Calculated properties

* gas-phase dissociation SiH3Me → SiH3 + CH3: r²SCAN-D4//ωB97X-D3(BJ) (remark: not checked against measurements) BDE at 0 K 3.45 eV